Relaxed structures from a DFT study of anatase TiO2 with 1 B for Ti and 1 Ta for Ti in 16 formula units; lowest arrangement found, stress-free

They can include metastable forms, forms that only their symmetry keeps from distorting, and reference structures, such as a clean host or a free molecule. Many lattices were held, and may come from another functional. Learned potentials proposed many of the starting structures, and made any amorphous part.

A crystal, started in the anatase structure (1 B, 32 O, 1 Ta and 14 Ti atoms), loosely relaxed in PBEsol with the lattice free:
48
Lattice="7.5708 -0.0167 -0.0094 -0.0167 7.5794 0.0568 -0.0117 0.0706 9.52" pbc="T T T"
Ti 7.566 0.001 -0.002
Ti 0.001 3.83 0.058
O 3.872 2.094 0.322
O -0.005 1.908 0.441
O 7.458 5.698 0.446
O 3.793 5.769 0.45
O 3.714 0.121 1.891
O 0.007 0.023 1.995
O 7.516 3.801 2.015
O 3.78 3.896 2.277
Ti 3.734 5.726 2.319
Ti 7.557 1.88 2.367
Ta 3.756 2.042 2.386
Ti 7.544 5.68 2.442
O 1.852 1.945 2.809
O 5.675 1.88 2.796
O 1.854 5.75 2.823
O 5.632 5.8 2.815
O 3.766 1.884 4.393
O 7.554 1.975 4.382
O 7.536 5.662 4.402
O 3.739 5.832 4.413
Ti 5.585 5.757 4.735
Ti 5.697 1.907 4.817
Ti 1.871 5.724 4.808
Ti 1.841 1.989 4.878
O 5.72 0.032 5.149
O 1.817 0.04 5.2
O 1.936 3.841 5.208
O 5.592 3.84 5.158
O 5.742 1.918 6.724
O 1.782 1.947 6.789
O 1.97 5.692 6.829
O 5.528 5.72 6.791
Ti 5.663 0.043 7.146
Ti 5.711 3.894 7.067
Ti 1.853 7.593 7.199
Ti 1.867 3.846 7.323
O 3.764 0.098 7.497
O 7.505 3.898 7.511
O 7.531 7.508 7.592
O 3.81 3.506 7.758
B 4.356 3.118 8.986
O 1.863 0.116 9.119
O 5.664 0.149 9.093
O 5.611 3.666 9.111
O 1.733 3.899 9.149
Ti 3.747 7.555 9.542

A crystal, started in the anatase structure (1 B, 32 O, 1 Ta and 14 Ti atoms), loosely relaxed in PBEsol with the lattice free:
48
Lattice="7.5558 0.0167 -0.049 0.0167 7.5851 -0.0093 -0.0608 -0.0115 9.5324" pbc="T T T"
Ti 3.795 7.589 -0.025
O 7.521 1.879 0.321
O 7.492 5.685 0.324
O 3.751 1.884 0.39
O 3.795 5.694 0.364
O 7.406 3.796 1.919
O 3.716 7.588 1.945
O 3.822 3.785 1.962
O 0.041 7.554 1.967
Ta 7.536 1.909 2.328
Ti 7.503 5.647 2.274
Ti 3.782 5.669 2.311
Ti 3.735 1.888 2.353
O 1.858 5.615 2.723
O 5.657 5.76 2.721
O 5.628 1.823 2.787
O 1.874 1.969 2.787
O -0.013 5.56 4.346
O 3.773 5.763 4.284
O 3.739 1.814 4.369
O 0.003 1.995 4.411
Ti 1.836 5.744 4.641
Ti 5.624 5.692 4.72
Ti 5.586 1.926 4.809
Ti 1.875 1.904 4.944
O 5.565 3.795 5.089
O 1.807 7.541 5.09
O 5.74 7.58 5.132
O 2.191 3.841 5.354
B 2.59 4.385 6.588
O 1.806 1.756 6.741
O 5.567 1.892 6.723
O 2.038 5.647 6.69
O 5.532 5.691 6.682
Ti 1.849 7.578 7.139
Ti 5.591 7.559 7.09
Ti 5.643 3.804 7.151
O 3.531 3.888 7.44
O 3.719 0.005 7.53
O 7.42 3.844 7.481
O 7.499 7.482 7.481
O 5.498 3.735 9.016
O 5.596 0.003 9.093
O 1.836 7.54 9.101
Ti -0.03 3.77 9.348
O 1.783 3.773 9.424
Ti 7.504 7.533 9.41
Ti 3.577 3.776 9.488

A crystal, started in the anatase structure (1 B, 32 O, 1 Ta and 14 Ti atoms), loosely relaxed in PBEsol with the lattice free:
48
Lattice="7.5818 -0.0166 0.0062 -0.0167 7.5577 -0.0491 0.0078 -0.061 9.5377" pbc="T T T"
Ti 3.795 3.828 0.025
Ti 0.008 7.501 -0.038
O 3.714 1.656 0.293
O 0.013 1.867 0.385
O 0.123 5.631 0.362
O 3.759 5.574 0.39
O 3.866 3.632 1.888
O 0.045 7.515 1.925
O 0.01 3.753 1.957
Ti 3.831 5.613 2.242
Ti 3.801 1.668 2.277
Ti 0.055 1.872 2.3
O 3.803 7.462 2.262
Ti 0.029 5.643 2.374
O 1.918 1.859 2.749
O 1.934 5.549 2.747
O 5.727 1.811 2.76
O 5.722 5.585 2.758
O 0.04 1.795 4.333
O 3.811 1.908 4.349
O 0.026 5.674 4.331
O 3.835 5.494 4.356
Ti 1.932 1.866 4.727
Ti 1.992 5.582 4.667
Ti 5.703 5.612 4.718
Ta 5.714 1.812 4.773
O 1.856 3.727 5.127
O 1.98 7.498 5.079
O 5.63 7.478 5.145
O 5.787 3.732 5.193
O 1.847 1.85 6.683
O 2.025 5.618 6.714
O 5.784 1.824 6.782
O 5.595 5.636 6.77
Ti 1.844 7.454 6.991
Ti 1.918 3.704 7.13
Ti 5.68 3.757 7.217
Ti 5.689 7.465 7.301
O 0.048 7.443 7.448
O 3.812 3.655 7.501
O 0.03 3.816 7.539
O 3.766 0.257 7.747
B 3.222 0.652 8.977
O 1.961 0.108 9.09
O 1.919 3.614 9.093
O 5.716 3.674 9.13
O 5.834 7.409 9.1
Ti 0.051 3.703 9.502

A crystal, started in the anatase structure (1 B, 32 O, 1 Ta and 14 Ti atoms), relaxed in PBEsol with the lattice free:
48
Lattice="7.5668 -0.0194 0.0068 -0.0194 7.5682 -0.0551 0.0084 -0.0685 9.5228" pbc="T T T"
Ti 0.002 3.764 0.005
Ti 0.006 7.543 -0.043
O 3.701 5.5 0.279
O 3.769 1.759 0.351
O 0.122 1.868 0.409
O -0.001 5.67 0.385
O 3.851 7.431 1.864
O 0.004 -0.01 1.997
O 0.053 3.76 1.973
O 3.784 3.75 2.204
Ta 3.829 1.886 2.257
Ti 0 5.675 2.348
Ti 0.033 1.885 2.38
Ti 3.806 5.569 2.366
O 1.899 5.688 2.749
O 1.926 1.781 2.778
O 5.722 1.836 2.776
O 5.698 5.621 2.767
O 0.012 5.582 4.331
O 3.8 5.68 4.336
O 3.824 1.732 4.36
O 0.033 1.898 4.37
Ti 1.904 5.639 4.697
Ti 1.944 1.804 4.77
Ti 5.703 1.855 4.831
Ti 5.701 5.582 4.758
O 1.979 3.727 5.116
O 1.842 7.518 5.107
O 5.622 3.723 5.165
O 5.744 7.508 5.155
O 2.044 1.85 6.738
O 1.821 5.639 6.674
O 5.79 5.604 6.739
O 5.595 1.866 6.781
Ti 1.858 3.715 7.035
Ti 1.897 7.488 7.098
Ti 5.699 7.487 7.096
Ti 5.692 3.73 7.283
O 0.037 0.064 7.549
O 0.067 3.666 7.476
O 3.8 7.426 7.456
O 3.758 4.071 7.73
B 3.216 4.472 8.964
O 1.898 7.396 9.047
O 5.833 3.653 9.106
O 1.961 3.907 9.079
O 5.701 7.429 9.076
Ti 3.802 7.474 9.433

A crystal, started in the anatase structure (1 B, 32 O, 1 Ta and 14 Ti atoms), relaxed in r2SCAN+rVV10 with the lattice free:
48
Lattice="7.572 -0.0196 0.0075 -0.0196 7.5745 -0.0502 0.0094 -0.0626 9.4906" pbc="T T T"
Ti 0.005 3.769 0.009
Ti 0.005 7.556 -0.037
O 3.769 1.77 0.336
O 3.712 5.506 0.273
O 0.132 1.873 0.405
O -0.002 5.677 0.381
O 3.857 7.448 1.862
O 7.568 -0.027 2.005
O 0.061 3.767 1.975
Ta 3.833 1.904 2.238
O 3.769 3.761 2.207
Ti 0.002 5.682 2.343
Ti 0.035 1.889 2.377
Ti 3.812 5.584 2.357
O 1.901 5.705 2.737
O 1.93 1.78 2.763
O 5.724 1.854 2.758
O 5.7 5.62 2.755
O 3.828 1.727 4.343
O 0.012 5.578 4.323
O 3.803 5.697 4.33
O 0.034 1.909 4.363
Ti 1.907 5.643 4.685
Ti 5.706 5.583 4.747
Ti 1.952 1.804 4.752
Ti 5.704 1.859 4.815
O 1.991 3.73 5.099
O 5.612 3.727 5.149
O 1.837 7.526 5.09
O 5.756 7.516 5.136
O 2.057 1.852 6.722
O 1.811 5.642 6.66
O 5.804 5.609 6.729
O 5.586 1.868 6.766
Ti 1.859 3.714 7.02
Ti 1.896 7.493 7.078
Ti 5.704 7.493 7.075
Ti 5.684 3.732 7.272
O 3.803 7.42 7.429
O 0.038 0.074 7.519
O 0.066 3.655 7.454
O 3.76 4.081 7.706
B 3.224 4.483 8.94
O 1.901 7.405 9.027
O 5.835 3.659 9.094
O 1.973 3.921 9.061
O 5.705 7.45 9.056
Ti 3.805 7.49 9.404

A crystal, started in the anatase structure (1 B, 32 O, 1 Ta and 14 Ti atoms), relaxed in LDA with the lattice free:
48
Lattice="7.5059 -0.0185 0.0089 -0.0185 7.5119 -0.0486 0.0112 -0.0604 9.4284" pbc="T T T"
Ti -0.002 3.736 0.007
Ti 0.008 7.488 -0.035
O 3.736 1.756 0.328
O 3.676 5.466 0.283
O 0.124 1.856 0.403
O -0.001 5.628 0.38
O 3.829 7.386 1.849
O 7.505 -0.027 1.99
O 0.06 3.735 1.963
Ta 3.8 1.881 2.226
O 3.743 3.735 2.176
Ti 3.78 5.541 2.344
Ti 0.005 5.633 2.33
Ti 0.036 1.873 2.357
O 1.911 1.764 2.75
O 5.653 5.58 2.743
O 1.886 5.661 2.722
O 5.679 1.834 2.751
O 3.795 1.722 4.319
O 0.035 1.892 4.335
O 0.013 5.533 4.297
O 3.771 5.644 4.305
Ti 1.931 1.796 4.725
Ti 5.654 5.544 4.72
Ti 1.89 5.598 4.657
Ti 5.658 1.843 4.785
O 1.97 3.701 5.065
O 5.568 3.698 5.126
O 1.824 7.464 5.061
O 5.703 7.455 5.102
O 1.804 5.596 6.62
O 2.038 1.838 6.68
O 5.548 1.851 6.724
O 5.754 5.566 6.685
Ti 1.85 3.691 6.974
Ti 1.884 7.437 7.031
Ti 5.66 7.437 7.033
Ti 5.643 3.705 7.215
O 0.066 3.636 7.41
O 3.773 7.365 7.381
O 0.041 0.075 7.47
O 3.731 4.047 7.656
B 3.198 4.443 8.887
O 5.776 3.635 9.033
O 1.949 3.885 9.003
O 1.887 7.343 8.97
O 5.659 7.382 8.995
Ti 3.774 7.427 9.339
